Calculations on PdIn [Pm-3m] (species: O2) with r2SCAN yield an energy liberated on incorporation of O₂ of 5.52 eV per molecule and an O₂ uptake by weight in the first reaction step of 3.3 %.